First-principles data

r²SCAN+rVV10 gives the reaction Hf(MeCp)2Me2 → C14H19Hf* + H* (by C-H scission, with the H going to the surface's N; Hf(MeCp)2Me2 = dimethylbis(methylcyclopentadienyl)hafnium) on TiN(100) (clean surface) (1.78 nm² supercell) a length of the new H-N bond in the product of 1.04 Å. transition-state theory on rev-vdW-DF2//r²SCAN+rVV10 gives the reaction [C2H6N]* + MoO2Cl2 → Cl* + [C2H6N]MoO2Cl at a full inhibitor layer of (dimethylamino)trimethylsilane (bound by SiMe3(NMe2) + F* → C2H6N* + SiC3H9F; 2.5 per nm²), less one molecule per cell, on amorphous HfO2 slab terminated by 6.7 F per nm² (surface cell area 1.19 nm², p = 10 Pa) (remark: not checked against measurements; one patch of a glass that a learned potential made; the slab has a lower form; with estimated vibrations) a log10 of the surface reaction rate constant relative to the adsorbed state, k in s⁻¹, T = 400 °C of -3.0.